Task: estimate the r2SCAN meta-GGA result for Zr₂Hf (Pnma, orthorhombic).
Answer: enthalpy of formation 0.0 eV per atom

Q: What does r2SCAN+U give for FeCu₂AsO₆ (P1, triclinic)?
A: The enthalpy of formation is -1.2 eV per atom.

Task: estimate the r2SCAN+rVV10 result for InNaGeS₄ (Cmcm, orthorhombic).
Answer: enthalpy of formation -0.8 eV per atom

Q: What does r2SCAN+U give for Co₃ZnRb₂F₁₂ (P1̄, triclinic)?
A: The enthalpy of formation is -2.5 eV per atom.